Simulation summary

crystal  case  theory  remark  result
Ge on Se's site in free-standing monolayer 2H-WSe2  -  r²SCAN+rVV10  a lower bound, as the guest's own compounds aren't counted; not checked against measurements  neutral-state formation energy, W-rich, relative to Ge in the cubic diamond structure (Fd-3m) 2.49 eV; neutral-state formation energy, Se-rich, relative to Ge in the cubic diamond structure (Fd-3m) 3.30 eV
amorphous InGaZnO₄ (a-InGaZnO₄)  Zn atom (bonded to 4 O; 3.66 Å from the defect) at interstitial H (charge +1; as a hydroxyl; nearest metals In at 2.6 Å, In at 2.6 Å, In at 2.8 Å, Ga at 3.3 Å and In at 3.3 Å)  LAK on r²SCAN geometries  such values missed their lab check; a learned potential made the glass  ⁶⁷Zn NMR quadrupolar coupling parameter C_Q -29.8 MHz